Calculations on Ca2CrMoO6 (calcium chromium molybdenum oxide) [C2/m] with r2SCAN+U yield a bulk elastic modulus of 182 GPa.
With r2SCAN, we obtain for NiSb2O4 [P42/mbc] a bulk elastic modulus of 66 GPa.
With r2SCAN+rVV10, we obtain for AlSiCN [Pmc21] a bulk elastic modulus of 218 GPa.
Calculations on ZrMoO4 [P2/c] with r2SCAN yield a bulk elastic modulus of 209 GPa.
With r2SCAN+D4, we obtain for Ge2 S5 Sb2 [P-3m1] a bulk elastic modulus of 25 GPa.
With r2SCAN, we obtain for LaPd3O4 (lanthanum palladium oxide) [Pm-3n] a bulk elastic modulus of 182 GPa.
With r2SCAN+rVV10, we obtain for F12 Ge1 S2 [Pnnm] a bulk elastic modulus of 17 GPa.
With r2SCAN, we obtain for S2 Sc4 Se3 [C2/m] a bulk elastic modulus of 66 GPa.